Computed values

crystal  space group  system  functional  remark  top optical phonon [cm⁻¹]
WNb  No. 221  under 8 GPa pressure  PET-MAD-S 1.6 (machine-learned potential)  without LO-TO splitting  203
ScAl2F9  No. 123  -  PET-MAD-S 1.6+D3(BJ) (machine-learned potential)  without LO-TO splitting  761